* SrMnCl5 (space group C2/c): r2SCAN+U+rVV10 shifted to the HSE06 gap refractive index at long wavelengths 1.88, electronic permittivity 3.52, refractive index at 589 nm 2.00, birefringence at long wavelengths 0.231, birefringence at 589 nm 0.347, onset of direct absorption at 1 per μm 2.42 eV
* Tb3In5S12 (space group P21/m): r2SCAN shifted to the HSE06 gap refractive index at long wavelengths 2.61, electronic permittivity 6.84, refractive index at 589 nm 2.83, birefringence at long wavelengths 0.064, birefringence at 589 nm 0.097, onset of direct absorption at 1 per μm 2.50 eV
* K2TaH7 (space group C2/c): r²SCAN electrons per atom (filled shells, K 3p) 6.0, band centre from the valence band top (filled shells, K 3p) -12.69 eV, electrons per atom (filled shells, Ta 5d) 3.9, band centre from the valence band top (filled shells, Ta 5d) -1.73 eV, electrons per atom (filled shells, H 1s) 1.3, band centre from the valence band top (filled shells, H 1s) -1.93 eV
* RbEr2Cu3Se5 (space group Cmcm): r²SCAN electrons per atom (filled shells, Rb 4p) 6.0, band centre from the valence band top (filled shells, Rb 4p) -11.29 eV, electrons per atom (filled shells, Er 5d) 2.0, electrons per atom (filled shells, Cu 3d) 9.8, band centre from the valence band top (filled shells, Cu 3d) -2.02 eV, electrons per atom (filled shells, Se 4p) 4.8
* Ba2NiZn3Ge4 (space group P-4m2): r²SCAN states at the Fermi level 0.43 per eV per atom
* K3VBr6 (space group R-3c): r2SCAN+U+rVV10 shifted to the HSE06 gap onset of direct absorption at 1 per μm 3.19 eV, computed onset above band gap 0.29 eV, onset of direct absorption at 10 per μm 3.51 eV, direct absorption at 589 nm 0.00 per μm, efficiency of an ideal solar cell 0.5 μm thick by direct absorption 2.9 %
* Sr2Co(PO4)2 (space group P21/c): r2SCAN+U hole mass (along c) 25 m_e
* CdNiPuO6 (space group C2/c): r2SCAN+U electrons per atom (filled shells, Pu 5f) 4.7, band centre from the valence band top (filled shells, Pu 5f) -2.12 eV, electrons per atom (filled shells, O 2p) 4.6, band centre from the valence band top (filled shells, O 2p) -2.66 eV
* CeEuAgTe3 (space group Cmcm): r2SCAN+rVV10 energy above hull 10 meV/atom, cohesive energy 4.31 eV/atom, density 6.89 g/cm³, formation energy with spin-orbit coupling -1.371 eV/atom
* Rb2Gd4Ag4S9 (space group C2/m), Gd-155 Mossbauer data: r²SCAN mean isomer shift against a source in SmPd3 0.56 mm/s
* Fe4Nb2O9 (space group Cc): HSE computed least direct gap 2.48 eV
* Ra2SrSe3 (space group P-3m1): r2SCAN+rVV10 field gradient Vzz (Ra) -5.71 ×10²¹ V/m², field gradient's asymmetry (Ra) 0.00, field gradient Vzz (Sr) 1.71 ×10²¹ V/m², field gradient's asymmetry (Sr) 0.00, quadrupole coupling size (Sr) 12.6 MHz, highest NQR line (Sr) 2.11 MHz